Within DD-RSH-CAM, aluminum-site vanadium in Al2SbAs (P-4m2) (an ordered alloy) is found to have a distance between V and its nearest neighbor As in the 0 charge state of 2.53 Å, an off-centre displacement of the V atom at charge 0 of 0.09 Å, a distance between V and its nearest neighbor As in the -1 charge state of 2.57 Å and an off-centre displacement of the V atom at charge -1 of 0.28 Å.